Simulation summary

titanium monosilicide (TiSi) in Pnma, no. 62, vacancy-assisted Au migration, substituting for Ti, with an Ti vacancy partner, cell setting b < c < a / optB86b-vdW on r²SCAN geometries (remark: not checked against measurements) / impurity–vacancy binding energy (positive if attractive): 0.49 eV